First-principles data

When a (001)-oriented tetragonal Ag6 Al2 Ta1 surface [I4/mmm] is calculated with r²SCAN, the surface energy γ is 0.92 J/m².
We ran r2SCAN+rVV10 on Mg3GeTe [R-3m] and found that its theoretical VBM–CBM gap is 0.96 eV.
We ran r²SCAN on the (0001) surface of TlTi2TaS6 [P-31m] and found that its surface energy γ is 0.12 J/m².
When Sc5InN5 [P4/mmm] is calculated with PBEsol, the V/N is 12.6 Å^3/atom.